First-principles data

With PET-OMAD-S+D3(BJ) (machine-learned potential), we obtain for rhombohedral Cd₂Mg₃S₂Te₃ (R3m) a formation enthalpy of -0.72 eV atom⁻¹.
Calculations on tetragonal CuHg₂ScSe₄ (I4̄) with hybrid DFT (HSE06) yield a formation enthalpy of -0.74 eV atom⁻¹.
With r²SCAN+rVV10, we obtain for trigonal Sc₃In₂AlN₆ (P3̄m1) a formation enthalpy of -1.31 eV atom⁻¹.
With WC, we obtain for trigonal LaScCN₂O₂ (P3m1) a formation enthalpy of -2.06 eV atom⁻¹.
With DFT (r2SCAN), we obtain for rhombohedral RuIr₃O₈ (R3̄) a formation enthalpy of -0.93 eV atom⁻¹.
With SevenNet-0 (machine-learned potential), we obtain for orthorhombic ZrNb₅ (Cmmm) a formation enthalpy of 0.06 eV atom⁻¹.
Calculations on Sc2MnNi2Sn (P-3m1) with DFT (r2SCAN) yield a formation enthalpy of -0.44 eV atom⁻¹.
With optB88-vdW, we obtain for Sc2AsPO6 (R3m) a formation enthalpy of -2.69 eV atom⁻¹.
With DFT (PBEsol), we obtain for Cs2Rb2Br3I (Cmmm) a formation enthalpy of -1.82 eV atom⁻¹.
Calculations on rhombohedral Cd₂Zn₂SSe₃ (R3m) with DFT (PBEsol) yield a formation enthalpy of -0.60 eV atom⁻¹.
With OFR2, we obtain for tetragonal YPd₂Ge₂ (I4/mmm) a formation enthalpy of -0.82 eV atom⁻¹.
Calculations on tetragonal MgNb₂Ru₃ (P4/mmm) with DFT (r2SCAN) yield a formation enthalpy of -0.36 eV atom⁻¹.
With r²SCAN+D4, we obtain for Cd2Zn3S4Se (I-4m2) a formation enthalpy of -0.92 eV atom⁻¹.
With MACE-MPA-0 (machine-learned potential), we obtain for trigonal Nb₃V₃C₂N₄ (P3m1) a formation enthalpy of -0.80 eV atom⁻¹.
Calculations on RuIr3 (I4/mmm) with vdW-DF-cx yield a formation enthalpy of -0.03 eV atom⁻¹.
With vdW-DF3-opt2, we obtain for Cs3RbPd2Te3Se (P1) a formation enthalpy of -0.84 eV atom⁻¹.